DFT results

K<sub>2</sub>Cu<sub>3</sub>S<sub>2</sub>Cl (space group R-3m, rhombohedral) by r²SCAN+rVV10 => net magnetization 0.0 μ_B/atom
CaMg<sub>5</sub>Bi<sub>4</sub> (space group P-3m1, trigonal) by r²SCAN+rVV10 => net magnetization 0.0 μ_B/atom
MgWC<sub>2</sub> (space group I-42d, tetragonal) by HSE06 hybrid DFT => net magnetization 0.0 μ_B/atom
NaB<sub>3</sub>Se<sub>5</sub> (space group Pna2<sub>1</sub>, orthorhombic) by r2SCAN meta-GGA => net magnetization 0.0 μ_B/atom
Al<sub>3</sub>SnGeSb<sub>3</sub> (space group R3m, rhombohedral) by r²SCAN+rVV10 => net magnetization 0.0 μ_B/atom
Li<sub>15</sub>Cu<sub>9</sub>Ti<sub>8</sub>Ge<sub>4</sub>O<sub>36</sub> (space group P-1, triclinic) by r²SCAN+U => net magnetization 0.0 μ_B/atom
Sc<sub>3</sub>SiN (space group Pm-3m, cubic) by r2SCAN meta-GGA => net magnetization 0.0 μ_B/atom
W<sub>2</sub>CoNi<sub>4</sub> (space group C2/m, monoclinic) by r2SCAN meta-GGA => net magnetization 0.0 μ_B/atom
ZnInN2 (space group I-42d) by r²SCAN+rVV10 => net magnetization 0.0 μ_B/atom
HfTaWB<sub>2</sub> (space group P4/mbm, tetragonal) by DFT (PBEsol) => net magnetization 0.0 μ_B/atom
KNbSe<sub>2</sub> (space group P-6m2, hexagonal) by r²SCAN+rVV10 => net magnetization 0.0 μ_B/atom
RbBaTiNbO<sub>6</sub> (space group P4mm, tetragonal) by r²SCAN+rVV10 => net magnetization 0.0 μ_B/atom
HfW<sub>6</sub>O<sub>12</sub> (space group R-3, rhombohedral) by r2SCAN meta-GGA => net magnetization 0.0 μ_B/atom
Sr2MgH4F2 (space group C2/m) by r2SCAN meta-GGA => net magnetization 0.0 μ_B/atom
RhTl<sub>3</sub> (space group P4<sub>2</sub>/mnm, tetragonal) by r2SCAN meta-GGA => net magnetization 0.0 μ_B/atom
SiP (silicon monophosphide) (space group R-3c, rhombohedral) by r²SCAN+rVV10 => net magnetization 0.0 μ_B/atom
moncheite (platinum ditelluride) by rev-vdW-DF2 => net magnetization 0.0 μ_B/atom
HfW2O8 (space group C2/c) by HSE06 hybrid DFT => net magnetization 0.0 μ_B/atom
HgCd<sub>7</sub>Te<sub>8</sub> (space group F-43m, cubic) by r²SCAN+rVV10 => net magnetization 0.0 μ_B/atom
Li<sub>4</sub>B<sub>3</sub>C<sub>5</sub> (space group P-6m2, hexagonal) by r2SCAN meta-GGA => net magnetization 0.0 μ_B/atom
Ca<sub>3</sub>Mg<sub>2</sub>Al<sub>4</sub>Si<sub>4</sub>P<sub>2</sub> (space group P-3m1, trigonal) by r2SCAN meta-GGA => net magnetization 0.0 μ_B/atom
MgZnSi<sub>2</sub>P<sub>4</sub> (space group P222<sub>1</sub>, orthorhombic) by r²SCAN+rVV10 => net magnetization 0.0 μ_B/atom
CoTe<sub>2</sub> (cobalt ditelluride) (space group P-3m1, trigonal) by r²SCAN+rVV10 => net magnetization 0.0 μ_B/atom
GeSi<sub>4</sub>S<sub>6</sub> (space group F-43m, cubic) by r2SCAN meta-GGA => net magnetization 0.0 μ_B/atom